Calculated properties

At the RPBE level, threefold-coordinated Ge atom bonded to two Ge and one O, close to the Al$_{2}$O$_{3}$/Ge(001) interface (0.3 Å into the Ge from interface 2, the lower (001) face of Ge against Al2O3, total charge 0, reaction: Ge-H → bare Ge + H in a nearby bond) (remark: one path at one site in one model; not checked against measurements) shows a forward energy barrier of 1.45 eV, a barrier height for the reverse reaction of 0.36 eV and an E$_{FS}$ − E$_{IS}$ of 1.09 eV.
According to rev-vdW-DF2, a pseudomorphic W film on Ag(100) (remark: the same calculation in r2SCAN+rVV10 missed its lab check on wetting; a layer relaxed to another structure in this method) has an energy change per atom on transferring metal from its unstrained bulk to monolayer 3 of 0.65 eV.
According to transition-state theory on HSE06-D3(BJ)//r2SCAN+rVV10, the reaction Ru(tmm)(CO)3 → Ru(tmm)(CO)2* + CO (Ru(tmm)(CO)3 = tricarbonyl(trimethylenemethane)ruthenium) at a full inhibitor layer of butanal (bound by butanal → C4H8O*; 0.9 per nm²) on amorphous Si$_{3}$N$_{4}$ surface with 4.3 NH$_{2}$ nm⁻² and 4.3 NH nm⁻² (at a gas pressure of 10 Pa, in a 1.16 nm² simulation cell) (remark: not checked against measurements; an unconfirmed saddle; its edge-sharing tetrahedra may be unusually reactive; one patch of a glass that a learned potential made; the slab has a lower form; with estimated vibrations) has a log10(r$_{net}$ / s⁻¹) per site at 150 °C, competing reactions neglected of -11.8, a log10(r$_{net}$ / s⁻¹) per site at 250 °C, competing reactions neglected of -9.6 and a log10(r$_{net}$ / s⁻¹) per site at 350 °C, competing reactions neglected of -8.1.
According to rev-vdW-DF2, subsurface interstitial O under the Ni-terminated δ-Ni2Si(100) surface (axes b < a < c, the most weakly bound atom of an adsorbed layer of 5.7 O atoms/nm² (3 per cell), with the others left on the surface, most stable site up to 2.15 Å deep) has a smallest of the three oxygen vibration frequencies in the rigid-lattice approximation of 251 cm-1, an O vib. freq. (fixed host, 2nd highest of 3 modes) of 454 cm-1 and a ν$_{max}$(O) (highest of 3 modes, fixed host) of 712 cm-1.